compound, space group, theory, Bader charge of H [e]
Na2Pd3H9, P-3m1, DFT-r2SCAN, -0.22
Li2FeH7, Fmm2, DFT-r2SCAN, -0.34
Na2PtH6, Fm-3m, DFT-r2SCAN, -0.29